According to r2SCAN+rVV10 on rescaled r2SCAN geometries, H trapped at a vacancy of Si in MoSi2 (I4/mmm) (H next to 1 Mo and 4 Si) (remark: not checked against measurements) has a binding energy of interstitial H to the vacancy (positive if they attract, without zero-point energy) of 1.65 eV and a binding energy of interstitial H to the vacancy (positive if they attract, with zero-point energy from r2SCAN) of 1.72 eV.